DFT results

According to r²SCAN, Y2GeRuO8 [C2] (remark: elastically unstable) has an elastic stiffness constant C44 of 59.4 GPa, an elastic stiffness constant C55 of 66.9 GPa, an elastic stiffness constant C66 of -3.6 GPa, an elastic stiffness constant C15 of 19.4 GPa, an elastic stiffness constant C25 of -1.5 GPa and an elastic stiffness constant C35 of -13.5 GPa.